Simulation summary

When TbBe₃P₃ in R3̄ is calculated with hybrid DFT (HSE06) (remark: 4f levels left out), the calculated bandgap energy is 0.80 eV.
We ran r2SCAN+U on Li₂MnNpCl₈ in P2/m and found that its calculated bandgap energy is 1.62 eV.
When Sr₃Ag₂As₄ in C2/m is calculated with hybrid DFT (HSE06), the calculated bandgap energy is 0.00 eV.
When LiBaErS₃ in Cmcm is calculated with DFT (r2SCAN) (remark: 4f levels left out), the calculated bandgap energy is 2.22 eV.
We ran hybrid DFT (HSE06) on Na₂CrHf₂S₆ in C2/m and found that its calculated bandgap energy is 1.41 eV.
We ran hybrid DFT (HSE06) on BiRhTe in P2₁3 and found that its calculated bandgap energy is 0.38 eV.
When GdCoH₆ in R3̄m is calculated with DFT (r2SCAN), the calculated bandgap energy is 2.02 eV.
We ran hybrid DFT (HSE06) on CsFe₂Cl₈ in C2/m and found that its calculated bandgap energy is 0.00 eV.
We ran hybrid DFT (HSE06) on NaSi₁₇ type-II silicon clathrate and found that its calculated bandgap energy is 0.00 eV.
We ran hybrid DFT (HSE06) on Ho₄Zr₃O₁₂ in P1̄ (remark: 4f levels left out) and found that its calculated bandgap energy is 5.83 eV.
When RbK₂InI₄ in P2/m is calculated with hybrid DFT (HSE06), the calculated bandgap energy is 3.64 eV.
When Cs₅PaS₅ in C2 is calculated with hybrid DFT (HSE06), the calculated bandgap energy is 3.14 eV.
When SnICl in Pnma is calculated with hybrid DFT (HSE06), the calculated bandgap energy is 3.15 eV.
We ran DFT (r2SCAN) on EuMg₂Al₂N₄ in Cm and found that its calculated bandgap energy is 0.09 eV.
We ran DFT (r2SCAN) on Zr₂TaRu₅Si₂ in P4/mbm and found that its calculated bandgap energy is 0.00 eV.
We ran hybrid DFT (HSE06) on Tl₂BiU₃O₁₂ in R3̄m and found that its calculated bandgap energy is 0.73 eV.
When C₁₇H₁₁Cl₂CuHgN₅ in P1̄ is calculated with r2SCAN+rVV10, the calculated bandgap energy is 1.76 eV.
We ran hybrid DFT (HSE06) on hexagonal perovskite rubidium nickel trichloride and found that its calculated bandgap energy is 4.44 eV.
We ran hybrid DFT (HSE06) on CrGeSbO₆ in P4₂nm and found that its calculated bandgap energy is 3.76 eV.
When C₄H₄KN₃O₅ in P2₁/c is calculated with hybrid DFT (HSE06), the calculated bandgap energy is 5.17 eV.
We ran hybrid DFT (HSE06) on Co₅(TeO₃)₄Br₂ in C2/c and found that its calculated bandgap energy is 3.94 eV.
We ran r2SCAN+rVV10 on Cs₃CaPb₂Cl₉ in P3̄m1 and found that its calculated bandgap energy is 3.78 eV.
When Mg₃Rh₄Ge in P4/mmm is calculated with DFT (r2SCAN), the calculated bandgap energy is 0.00 eV.
When RbNi₂F₆ in Fd3̄m is calculated with hybrid DFT (HSE06), the calculated bandgap energy is 0.00 eV.
We ran DFT (r2SCAN) on YMg₅Pt in Cmcm and found that its calculated bandgap energy is 0.00 eV.
We ran hybrid DFT (HSE06) on GaSnSe3 in Cmc21 and found that its calculated bandgap energy is 0.00 eV.
We ran DFT (r2SCAN) on Er2Cu2O5 in Pna21 (remark: 4f levels left out) and found that its calculated bandgap energy is 1.46 eV.
When Co(OH)Cl in P6₃mc is calculated with hybrid DFT (HSE06), the calculated bandgap energy is 4.56 eV.
We ran hybrid DFT (HSE06) on Cs2HF in R-3m and found that its calculated bandgap energy is 4.37 eV.
We ran hybrid DFT (HSE06) on Co2P2O7·2H2O in P21/c and found that its calculated bandgap energy is 4.88 eV.
We ran DFT (r2SCAN) on Ni4IrSn in C2/m and found that its calculated bandgap energy is 0.00 eV.
We ran hybrid DFT (HSE06) on TiVRuAl in F4̄3m and found that its calculated bandgap energy is 0.00 eV.